Calculated properties

At the DFT (LDA) level, a neutral C vacancy in Si4CGe3 [P-4m2] (64-atom cell) shows a near-Fermi-level density of states (DOS, window half-width ≈ 0.4 eV) of 0.150 states/eV per atom.
At the DFT (r2SCAN) level, the neutral yttrium vacancy (VY) in Co3Y2Ge [No. 166] (24-site supercell) (remark: doubtful: the cells may be in different spin or electronic states, so their differences needn't come from the stated change) shows a near-Fermi-level density of states (DOS, window half-width ≈ 0.4 eV) of 0.727 states/eV per atom.
At the AM05 level, Al4CuNiCo2 [No. 99] shows a near-Fermi-level density of states (DOS, window half-width ≈ 0.4 eV) of 0.416 states/eV per atom and a largest single-site spin moment (m_max) of 0.037 Bohr magnetons.
At the hybrid DFT (HSE06) level, a substitutional iodine impurity at the chlorine site (ICl) (site 2 of 4) in Sc5CCl8 [No. 12] (on 1 of 16 sublattice sites) shows a near-Fermi-level density of states (DOS, window half-width ≈ 0.4 eV) of 0.252 states/eV per atom.
At the DFT (PBEsol) level, Ni substituting for Cu in CoCuAl [F-43m] (1 in 16) shows a near-Fermi-level density of states (DOS, window half-width ≈ 0.4 eV) of 1.104 states/eV per atom, a spin polarization near EF of -20.05 %, a net spin magnetic moment per cell of 4.401 Bohr magnetons and a largest single-site spin moment (m_max) of 0.840 Bohr magnetons.
According to SOGGA, a substitutional aluminum impurity at the platinum site (AlPt) in filled skutterudite Pt4BaGe12 (on 1 of 8 sublattice sites) has a near-Fermi-level density of states (DOS, window half-width ≈ 0.4 eV) of 0.457 states/eV per atom.
At the optB88-vdW level, Ta2Ti3ZrGe4 [No. 38] shows a near-Fermi-level density of states (DOS, window half-width ≈ 0.4 eV) of 0.546 states/eV per atom and a mixing enthalpy with respect to P4/mbm Ti2TaGe2 and P4/mbm Zr2TaGe2 of 15.90 meV atom⁻¹.
At the DFT (PBEsol) level, Al2GaZnMg [No. 107] shows a near-Fermi-level density of states (DOS, window half-width ≈ 0.4 eV) of 0.236 states/eV per atom.